Computed values

HSE gives hexagonal InHf<sub>2</sub>N [P6<sub>3</sub>/mmc] (remark: without scattering by electrons; metallic, and in good metals electrons carry most of the heat; the lattice part leaves out scattering by electrons, so may be too high) an electronic thermal conductivity at room temperature from the Wiedemann–Franz law (r2SCAN) of 31.00 W m-1 K-1, a 300 K lattice thermal conductivity (LTC) along a from the Peierls–Boltzmann equation using HSE06 of 25.01 W m-1 K-1, a κ<sub>lat</sub> along the b axis at room temperature from the phonon Boltzmann equation in HSE06 of 25.01 W m-1 K-1, a lattice thermal conductivity along the c axis at room temperature (BTE, HSE06) of 12.15 W m-1 K-1, a mean lattice contribution to the thermal conductivity at room temperature with all elements monoisotopic (Boltzmann equation, HSE06) of 21.99 W m-1 K-1 and a κ<sub>L</sub> along the highest-κ<sub>L</sub> direction (BTE, HSE06, 300 K) of 25.01 W m-1 K-1.